Computed values

MnPt2Se6 (space group C2/m), spins ferromagnetic | r²SCAN+rVV10 | ΔEf -0.50 eV atom⁻¹
Ti₄Ga₂S (space group C2/m, no. 12) | PBEsol | ΔEf -0.76 eV atom⁻¹
ZrCo₆Pt₄Si₂ (space group P6̄m2, no. 187) | PBEsol | ΔEf -0.29 eV atom⁻¹
V₃InN (space group Cmcm, no. 63) | r2SCAN | ΔEf -0.55 eV atom⁻¹
InGa₆N₇ (space group R3m, no. 160) | PET-OMAD-S+D3(BJ) (machine-learned potential) | ΔEf -0.55 eV atom⁻¹
C₆H₁₂N₄O₈Si (space group P1̄, no. 2) | MACE-MPA-0+D3(BJ) (machine-learned potential) (remark: doubtful: it relaxed to a cell whose proportions differ from the given one's by over 8%) | ΔEf -0.53 eV atom⁻¹
Sr₃Ga₂O₆ (space group I4/mmm, no. 139) | HSE06 (remark: doubtful: it includes the strain energy of another functional's geometry) | ΔEf -2.50 eV atom⁻¹
Ce₂CuAgO₂S₂ (space group P2₁/m, no. 11) | PBEsol | ΔEf -1.95 eV atom⁻¹
Zn₅Te₂SSe₂ (space group P1, no. 1), P1 order with 39% unlike pairs | PBEsol | ΔEf -0.57 eV atom⁻¹
Ag₂Co₂PtAl₅ (space group C2/m, no. 12) | PBEsol | ΔEf -0.41 eV atom⁻¹
Ti₄GaSn (space group P6̄m2, no. 187) | LDA | ΔEf -0.43 eV atom⁻¹
Sn₃Hg₃Se₂Te₄ (space group C2/m, no. 12), C2/m order with 33% unlike pairs | PET-OMAD-S (machine-learned potential) | ΔEf -0.22 eV atom⁻¹
NiAgRu6 (space group P2/m) | WC (remark: doubtful: it includes the strain energy of another functional's geometry) | ΔEf 0.24 eV atom⁻¹
HfGaB₄ (space group Immm, no. 71) | RPA@r²SCAN | ΔEf -0.25 eV atom⁻¹
wurtzite aluminium antimonide (space group P6₃mc, no. 186) | r2SCAN | ΔEf -0.25 eV atom⁻¹; vs experimental value: AlSb (zincblende, F-43m): formation enthalpy -50.2 kJ/mol (300 K)
Zr₂InB (space group R3̄m, no. 166) | MACE-MPA-0 (machine-learned potential) | ΔEf -0.45 eV atom⁻¹